Calculated properties

With DFT-HSE06, we obtain for the (100) surface of Mn4GaAl5 (space group C2/m) (11.8 Å film) a calculated band-gap energy of 0.00 eV.
With DFT-PBEsol, we obtain for a neutral Cd vacancy (next to 4 Se) in Cd4Se3Te (space group Amm2) (32-atom cell, from the pure elements) a defect formation energy of 3.09 eV.
Calculations on O replacing N (O_N) in ordered Hf₀.₅Ti₁.₅CN (space group R-3m, rhombohedral) (1-in-8 replacement) with DFT-r2SCAN yield an a-axis lattice constant of 3.095 Å, a cell parameter along the c axis of 30.18 Å, an average of the 6 shortest interatomic distances from the doping site of 2.231 Å and a ΔV_atom/V_atom of 0.247 %.
With revTPSS, we obtain for the (110) facet of ordered PbSe₀.₅Te₀.₅ (space group P2/m, monoclinic) (t_film = 11.5 Å) (remark: doubtful: it includes the strain energy of another functional's geometry) a surface formation energy of 0.39 J m-2.